Calculated properties

Si(110):H (1 H per top Si), etch step (*Si)(*SiH)SiF2 + HF(g) + H2O(g) → (*Si)SiF3 + *SiH2 + H2O(g) (HF breaking the Si-Si chain bond, with H2O as the proton's relay; once the site has reacted with 1 HF), simulation cell of 1.25 nm²; HSE06-D3(BJ)//r²SCAN+rVV10 (remark: its k-points omit Γ, so the gap may be too wide); E_LUMO of the reacted slab (E_vac = 0, any gas product removed): -3.46 eV
OH-terminated α-cristobalite SiO₂(101) with 4.9 OH nm⁻² as single silanols, reaction O-AlEt2* + H → O-AlEt(CH2CH2)* + H2 (hydrogen abstraction by a radical; following O-H* + AlEt3 → O-AlEt2* + C2H6; the grafted Al is bonded to one O and one OH of the surface), in-plane supercell area of 1.63 nm²; HSE06-D3(BJ)//r²SCAN+rVV10; post-reaction slab LUMO (vs. vacuum, any volatile product removed): -1.49 eV
Ge(100)-(2×1):H with one H per dimer atom, etch step (*Ge)2(*GeH)GeH + HF(g) + NH3(g) → (*Ge)2(*GeH)GeF + H2(g) + NH3(g) (HF replacing H, with NH3 as the proton's relay), simulation cell of 1.28 nm²; HSE06-D3(BJ)//r²SCAN+rVV10 (remark: its k-points omit Γ, so the gap may be too wide); E_LUMO of the reacted slab (E_vac = 0, any gas product removed): -3.66 eV